Computed values

α-cristobalite SiO2(101) with 4.9 single silanols per nm², band of the O-H stretch of weakly hydrogen-bonded OH bonded to Si (the lower in wavenumber of 2 such; one mode per cell) at the reacting site before the step O-HfI3* + H → O-HfI2* + HI (earlier: HfI4 binds at O-H and loses I as HI), 1.6 nm² cell / rev-vdW-DF2 (remark: not checked against measurements) / out-of-plane IR intensity per cell 130 km/mol
MoSi2 (I4/mmm), Zr on Si's site, rich limits set by the pure elements or spontaneous vacancies, ignoring other compounds / optB86b-vdW on r2SCAN geometries (remark: not checked against measurements; may not be converged with the cell's size) / heat of solution of bulk zirconium at the Mo-rich limit 1.13 eV / heat of solution of bulk zirconium at the Si-rich limit 1.82 eV
C occupying an interstitial site at the (101) twin boundary of C54-structured TiSi₂, solute density 2.49 per nm², axis labels chosen so that a < b < c / r2SCAN + Landauer transport (remark: this method missed its lab check on pure metals' clean boundaries; may not be converged) / solute-induced increase in specific grain boundary resistance 0.436 fΩ m² / AR 1.42 fΩ m² / mean electron reflectivity 47.7 % / areal Landauer conductance 0.3364 ×10¹⁵ S/m²
gaseous YH(OiPr)2⁺, doublet, rearranged, cation of: hydridodiisopropoxoyttrium / ωB97X-D3(BJ) / minimum interatomic separation between Y and H 2.936 angstrom / minimum interatomic separation between Y and O 1.928 angstrom
pristine (10-10) facet of β-phase Si₃N₄, C atom (bonded to 3 H and Si; C-Si 1.86 Å) of intact adsorbed SiMe3Cl, coverage 0.76 × 10¹⁴ cm⁻² / PBEsol ΔSCF on r2SCAN+rVV10 geometries (remark: its lab check passed, but had no case like this; at best metastable, as a reacted form is lower) / C 1s core-level binding energy (CLBE, from the surface's pre-adsorption vacuum level, aligned to one measured peak) 291.02 eV
amorphous oxide with a metal composition of In:Ga:Zn = 1:4:1, O atom (bonded to 1 In and 2 Ga; 3.40 Å from the defect) at an O vacancy (charge +2; the missing O was bonded to 2 Ga and 1 Zn; nearest metals Ga at 1.6 Å, Ga at 2.4 Å, Zn at 2.7 Å, Ga at 3.0 Å and Ga at 3.5 Å) / r2SCAN (remark: not checked against measurements; a learned potential made the glass; includes a lasting rearrangement of the glass; without the cell's charged background, about 0.2 eV higher per unit of positive charge; with the core hole its sign may differ) / initial-state O 1s core-level binding energy shift relative to the O average in the defect-free film 0.42 eV / ΔEB(O 1s, initial state) with respect to the same site in the defect-free cell 0.11 eV
amorphous-phase Ga₂O₃, O atom (bonded to 3 Ga; 2.08 Å from the defect) at interstitial H (charge -1; as a hydroxyl; nearest metals Ga at 2.4 Å, Ga at 2.4 Å, Ga at 2.9 Å, Ga at 3.3 Å and Ga at 3.4 Å) / HSE06 on r2SCAN geometries (remark: such values missed their lab check; a learned potential made the glass; metals trap two of the electrons; includes a lasting rearrangement of the glass) / ¹⁷O quadrupole coupling constant (C_Q) 5.60 MHz
alpha-Al₂O₃, Hf–N complex (HfAl–NO), defect charge -1, electron spin 1/2, point symmetry ~C1 / DD-PBE0 on HSE06 geometries / summed spin population Σρ(Al) 0.05 electrons / summed spin population Σρ(Hf) 0.64 electrons / summed spin population Σρ(N) 0.00 electrons / summed spin population Σρ(O) 0.31 electrons
WS₂, recoiling W atom, 2H, PKA with 6 S neighbours, 150 atoms, T = 0 K, r2SCAN+rVV10 lattice, ≈3° from one bond vector, heading into that neighbour, 3° from the closest bond vector, θc = 130°, passing 0.1 Å from the S atom 2.4 Å ahead, one run with E_PKA = 27.1 eV / r2SCAN molecular dynamics / number of sulfur vacancies remaining 1 / number of tungsten vacancies remaining 0.00 / final count of defect atoms (interstitials + shifted atoms + antisites) 3 / like-atom replacement count 0.00 / final PKA distance d_final from its starting site 3.5 angstrom
outward diffusion of B at the Cu(100) surface, 1.7 B atoms/nm², from its most stable site up to 2.15 Å deep to that on the surface / BEEF-vdW on rescaled rev-vdW-DF2 geometries (remark: not checked against measurements; a host atom moved far off its site; metastable, as a structure with a displaced host atom lies lower) / overall energy barrier without zero-point correction 0.17 eV
bare TiN(100), one impact of a neutral 15 eV Ar atom, incident along the normal, aimed at a point 0.1 Å from the middle of the widest gap between the top atoms, on a line that passes 1.40 Å from N at the top and 1.58 Å from N at the top, slab at 0 K / r2SCAN molecular dynamics (remark: not checked against measurements; one trajectory, not a mean) / Ar kinetic energy after reflection 4.09 eV / final-to-initial energy ratio of scattered Ar 27.2 % / angle between the outgoing direction of the reflected Ar and the surface normal 1 deg / deflection angle of the reflected Ar from its incoming direction 179 deg
monoclinic InGaZnO₄ (P2/m), missing O atom (VO), Ga and Zn ordered in rows, charge +1, spin 1/2, on the O site with 3 In and 1 Zn at a mean 2.12 Å, about Cs symmetry, nucleus: O with 2 Ga at 1.90 Å and 1 Zn at 1.94 Å, 3.21 Å from the atom with the most spin / PBEsol on HSE06 geometries (remark: this charge is never the stable one) / isotropic ¹⁷O hyperfine constant A_iso -26.1 MHz / anisotropic part b of the ¹⁷O hyperfine interaction (A∥ = a_iso + 2b) -2.62 MHz / nuclear quadrupole coupling constant of ¹⁷O 5.44 MHz / atomic spin population (Voronoi partitioning) 0.023 electrons